compound & space group & theory & result \\
\hline
Mg$_{2}$ScWO$_{6}$ & R3 & PET-OMAD-S (machine-learned potential) & Hill-averaged shear modulus G$_{H}$ 80.60 GPa; Young's modulus (Voigt–Reuss–Hill average) 207.9 GPa; C$_{11}$ 280.3 GPa; C$_{12}$ 126.3 GPa; C$_{13}$ 109.8 GPa; C$_{33}$ 240.6 GPa \\
InSc2Zr & P4/mmm & PET-MAD-S 1.6 (machine-learned potential) & wavenumber of the lowest-lying optical phonon at the Brillouin zone centre (negative if imaginary) 99.77 cm-1 \\